First-principles data

## Mg6Se5S (space group C2/m)
DFT (r2SCAN) results
highest polar longitudinal optical phonon frequency: 333 1/cm

## Sr2Te3O8 (space group #15)
DFT (r2SCAN) results
highest polar longitudinal optical phonon frequency: 789 1/cm

## selenium monosulfide (space group #1)
r2SCAN and r2SCAN+rVV10 results
highest polar longitudinal optical phonon frequency: 436 1/cm

## Mg2Mn3O8 (space group #166)
r2SCAN+U and HSE06 results
highest polar longitudinal optical phonon frequency: 739 1/cm

## YSiBO5 (space group #144)
DFT (r2SCAN) results
highest polar longitudinal optical phonon frequency: 1170 1/cm

## Pb3Ga10GeO20 (space group #12)
DFT (r2SCAN) results
highest polar longitudinal optical phonon frequency: 802 1/cm

## Pb2CrO5 (space group C2/m)
DFT (r2SCAN) results
highest polar longitudinal optical phonon frequency: 956 1/cm

## LaAuS2 (space group Pnnm)
r2SCAN and r2SCAN+rVV10 results
highest polar longitudinal optical phonon frequency: 341 1/cm

## Ni3FeSe4 (space group #215)
r2SCAN+U and HSE06 results
highest polar longitudinal optical phonon frequency: 286 1/cm

## barium digermanate (space group #64)
DFT (r2SCAN) results
highest polar longitudinal optical phonon frequency: 890 1/cm

## inverse spinel copper ferrite (space group #74)
r2SCAN+U and HSE06 results
highest polar longitudinal optical phonon frequency: 719 1/cm

## ScCr(BO3)2 (space group #148)
r2SCAN+U and HSE06 results
highest polar longitudinal optical phonon frequency: 1394 1/cm

## AlCrF6 (space group #148)
r2SCAN+U and HSE06 results
highest polar longitudinal optical phonon frequency: 767 1/cm

## ZnIn2TeS3 (space group #1)
r2SCAN and r2SCAN+rVV10 results
highest polar longitudinal optical phonon frequency: 340 1/cm

## BaBiO2F (space group #11)
DFT (r2SCAN) results
highest polar longitudinal optical phonon frequency: 635 1/cm

## aluminum nitride (space group #216)
DFT (r2SCAN) results
highest polar longitudinal optical phonon frequency: 911 1/cm
measured: zone-centre LO phonon 902 cm⁻¹ (zincblende)

## BaAg2SnSe2S2 (space group #5)
r2SCAN and r2SCAN+rVV10 results
highest polar longitudinal optical phonon frequency: 361 1/cm

## MnTi2GeO6 (space group #146)
r2SCAN+U and HSE06 results
highest polar longitudinal optical phonon frequency: 736 1/cm

## CaZnGeO4 (space group #63)
DFT (r2SCAN) results
highest polar longitudinal optical phonon frequency: 808 1/cm

## MgMnSiO5 (space group P-1)
r2SCAN+U and HSE06 results
highest polar longitudinal optical phonon frequency: 1032 1/cm

## TaVO4 (space group #13)
r2SCAN+U and HSE06 results
highest polar longitudinal optical phonon frequency: 851 1/cm

## ferroelectric LiTaO3 (space group R3c)
DFT (r2SCAN) results
highest polar longitudinal optical phonon frequency: 851 1/cm

## AgAuF6 (space group #149)
DFT (r2SCAN) results
highest polar longitudinal optical phonon frequency: 595 1/cm

## KCuO2 (space group Cmcm)
DFT (r2SCAN) results
highest polar longitudinal optical phonon frequency: 727 1/cm

## NaScP2S6 (space group #43)
DFT (r2SCAN) results
highest polar longitudinal optical phonon frequency: 613 1/cm

## VMo2S4 (space group #12)
r2SCAN+U and HSE06 results
highest polar longitudinal optical phonon frequency: 386 1/cm

## CdZnTeSe (space group #160)
r2SCAN and r2SCAN+rVV10 results
highest polar longitudinal optical phonon frequency: 230 1/cm

## Rb3BS3 (space group P21/c)
r2SCAN and r2SCAN+rVV10 results
highest polar longitudinal optical phonon frequency: 832 1/cm

## Ba2Mg2CuP3 (space group #194)
DFT (r2SCAN) results
highest polar longitudinal optical phonon frequency: 368 1/cm

## BiZn2SbO6 (space group #146)
DFT (r2SCAN) results
highest polar longitudinal optical phonon frequency: 683 1/cm

## Rb2ThSi3O9 (space group P63/m)
DFT (r2SCAN) results
highest polar longitudinal optical phonon frequency: 1100 1/cm

## SrFe3(CO3)4 (space group #146)
r2SCAN+U and HSE06 results
highest polar longitudinal optical phonon frequency: 1603 1/cm